Calculated properties

Al(C$_2$H$_5$)I on Al/Cu-terminated θ-CuAl$_2$(101) | optB88-vdW//rev-vdW-DF2 (remark: the same calculation in rev-vdW-DF2 missed its lab check) | formation energy ΔE$_f$ with respect to solid aluminum and gaseous CH$_4$, HI and H$_2$ -0.90 eV
Zr [#194], vacancy-assisted Mn migration, on Zr's site, paired with a vacancy of Zr | PBEsol on r2SCAN geometries (remark: the same calculation in r2SCAN missed its lab check on differences between solutes) | intrinsic diffusion activation energy (equilibrium vacancies) 3.09 eV | activation energy of diffusion at a fixed vacancy concentration 0.91 eV
SiO$_2$ (nitrided) on SiC (4H polytype, polar planes), Si atom (bonded to 4 O at 1.59 to 1.66 Å; 2.4 Å from the defect's centre; 3.1 Å into the amorphous SiO2 from the interface at the C face (000-1) of 4H-SiC) at an O vacancy (charge +1; spin moment 1 μB; 5.4 Å into the amorphous SiO2 from the interface at the C face (000-1) of 4H-SiC) in a stack | PBEsol ΔSCF on HSE06 geometries (remark: atoms' shifts narrowly missed their lab check; one small model of the interface; the carrier is trapped on other atoms nearby; the frozen core made Si's shifts 12% too large in test molecules; includes this model's interface dipole) | silicon 2p chemical shift excluding final-state screening, referred to the average photoemission line inside the defect-free SiC (4H polytype) 1.01 eV | Si 2p final-state shift with respect to the mean line in the interior of pristine 4H-SiC 1.45 eV
diamond cubic Si [Fd-3m], Pt on Si's site next to S on Si's site, charge 0, spin 1, about C3v symmetry, nucleus: Si with 4 Si at 2.36 Å, 3.8 Å from the atom with the most spin, mean of 6 alike | DD-PBE0 on HSE06 geometries (remark: the ground state is unsure; sensitive to the k-mesh) | N↑ − N↓ in the atom's Voronoi cell 0.047 electrons